DFT results

At the PBEsol on HSE06 geometries level, the (F_i–B_Si) defect complex in 4H-SiC (4H polytype, charge -1, spin 1/2, on the quasi-cubic site of Si, about C1 symmetry, nucleus: C with 4 Si at 1.88 to 1.91 Å, 3.31 Å from the atom with the most spin) (remark: this charge is never the stable one) shows an isotropic ¹³C hyperfine coupling a of 25.4 MHz, an axial ¹³C hyperfine coupling b (A∥ = a + 2b) of 2.69 MHz and a net spin on the atom (in its Voronoi cell) of 0.027 electrons.

At the r²SCAN on HSE06 geometries level, Mo on C's site in C [Fd-3m] (charge -1, spin 1/2, about D2d symmetry, nucleus: C with 4 C at 1.52 to 1.55 Å, 3.93 Å from the atom with the most spin, mean of 4 alike) (remark: in a test radical the isotropic part was over 25% off the all-electron value) shows an isotropic ¹³C hyperfine coupling a of 4.19 MHz and an axial ¹³C hyperfine coupling b (A∥ = a + 2b) of 0.77 MHz.